DFT results

Compound	System	Theory	Length of the H-Ge bond anchoring it to the surface prior to recoil [Å]	Initial Bader charge of the H recoil atom [e]
(100)-oriented Si0.5Ge0.5 (2×1 reconstruction, starting termination of one H per dimer atom, subsequent HF uptake of 4.9 nm⁻²)	recoil ejection of H from the surface, H atom 0.91 Å below the topmost atom, with 1 H-Ge bond to the surface, recoil along the outward surface normal, 1.22 nm² cell, 0 K	DFT (r2SCAN)	1.53	-0.26